* MnCrVO6 [Pc]: r2SCAN+U mass density 4.82 g/cm^3, energy above the convex hull of competing phases 39 meV/atom
* Co₄Mn₄Al₃SiP₄N₁₆ [P-4, no. 81]: r2SCAN mass density 4.57 g/cm^3, energy above the convex hull of competing phases 25 meV/atom, atomisation energy per atom 5.02 eV per atom, total DOS at the Fermi energy 0.24 per eV per atom
* cobalt(III) oxyfluoride (CoOF) [Pmn2₁, no. 31]: r2SCAN mass density 5.04 g/cm^3, atomisation energy per atom 4.49 eV per atom
* BaZrWN₄ [P1, no. 1]: r2SCAN mass density 5.85 g/cm^3, energy above the convex hull of competing phases -22 meV/atom, atomisation energy per atom 6.20 eV per atom
* CuFeIn₂O₅ [P-6m2, no. 187]: r2SCAN+U+rVV10 mass density 6.29 g/cm^3, energy above the convex hull of competing phases 15 meV/atom
* Hf₄CrNi₃As₄ [Pm, no. 6]: r2SCAN mass density 11.24 g/cm^3, energy above the convex hull of competing phases 59 meV/atom, atomisation energy per atom 5.32 eV per atom, total DOS at the Fermi energy 0.43 per eV per atom
* MnScO₃ [Cc, no. 9]: r2SCAN mass density 4.52 g/cm^3, energy above the convex hull of competing phases 74 meV/atom, atomisation energy per atom 6.08 eV per atom [experimental value: MnScO3 (P63cm): density = 4350 kg/m³, or 4.35 g/cm³]
* In₂SiS₅ [P2₁/c, no. 14]: r2SCAN+rVV10 mass density 3.00 g/cm^3, energy above the convex hull of competing phases 75 meV/atom, atomisation energy per atom 3.88 eV per atom
* Ge2WO5 [Cc]: r2SCAN mass density 5.97 g/cm^3, energy above the convex hull of competing phases 90 meV/atom, atomisation energy per atom 5.50 eV per atom
* zinc-blende BeS [F-43m]: r2SCAN mass density 2.36 g/cm^3, atomisation energy per atom 4.60 eV per atom [experimental value: density = 2.36 g/cm³ (cubic, 298 K), cohesive energy = 200.8 kcal/mol, or 4.354 eV per atom (zincblende)]
* AlWO₂Cl₄ [C2/m, no. 12]: r2SCAN mass density 4.06 g/cm^3, energy above the convex hull of competing phases 60 meV/atom, atomisation energy per atom 4.63 eV per atom
* BaLaNbO₅ [P2₁/c, no. 14]: r2SCAN mass density 5.97 g/cm^3, energy above the convex hull of competing phases 39 meV/atom, atomisation energy per atom 6.66 eV per atom
* BaTi₃Ga₅ [P6/mmm, no. 191]: r2SCAN mass density 5.56 g/cm^3, energy above the convex hull of competing phases 169 meV/atom, atomisation energy per atom 3.74 eV per atom, total DOS at the Fermi energy 0.44 per eV per atom
* Ga₅C₄ [P2₁/c, no. 14]: r2SCAN mass density 4.67 g/cm^3, energy above the convex hull of competing phases 50 meV/atom, atomisation energy per atom 4.91 eV per atom, total DOS at the Fermi energy 0.21 per eV per atom
* Bi₂VO₄ [P1, no. 1]: r2SCAN+U+rVV10 mass density 7.76 g/cm^3, energy above the convex hull of competing phases 60 meV/atom, total DOS at the Fermi energy 0.05 per eV per atom
* Sc₂Te₂S [Fdd2, no. 43]: r2SCAN+rVV10 mass density 4.69 g/cm^3, atomisation energy per atom 4.95 eV per atom
* Sn2WO7 [Pmma]: r2SCAN+rVV10 mass density 6.55 g/cm^3, energy above the convex hull of competing phases 179 meV/atom, atomisation energy per atom 5.45 eV per atom
* Zn3MoO5 [P3]: r2SCAN mass density 5.72 g/cm^3, energy above the convex hull of competing phases 67 meV/atom, atomisation energy per atom 4.44 eV per atom
* Ta(BF₄)F₄ [C2/m, no. 12]: r2SCAN mass density 3.61 g/cm^3, energy above the convex hull of competing phases 29 meV/atom, atomisation energy per atom 5.37 eV per atom
* Y₂FeS₄ [Pbam, no. 55]: r2SCAN+rVV10 mass density 4.16 g/cm^3, energy above the convex hull of competing phases 99 meV/atom, atomisation energy per atom 5.49 eV per atom
* Ba2TiSiP4 [F222]: r2SCAN mass density 3.70 g/cm^3, energy above the convex hull of competing phases 148 meV/atom, atomisation energy per atom 4.32 eV per atom
* LaSc₃O₆ [P6₃/m, no. 176]: r2SCAN mass density 4.51 g/cm^3, energy above the convex hull of competing phases 91 meV/atom, atomisation energy per atom 7.06 eV per atom
* Mn2Ni3Ga [C2/m]: OFR2 mass density 8.52 g/cm^3, total DOS at the Fermi energy 0.39 per eV per atom
* LaYMgO₄ [P2₁/c, no. 14]: r2SCAN mass density 5.57 g/cm^3, energy above the convex hull of competing phases 82 meV/atom, atomisation energy per atom 6.48 eV per atom